DFT results

CdKO₂Rb (I4mm, no. 107) by HSE06+BSE → exciton binding energy (lowest direct state) 1.351 eV, optical gap (lowest bright exciton) 2.326 eV, energy at which optical absorption first reaches 10 per micrometre 2.212 eV
Cu₆GeSe₈W (F4̄3m, no. 216) by DFT (r2SCAN) (remark: doubtful: the gap is so narrow that the bands may be inverted) → electron effective mass 0.09 m0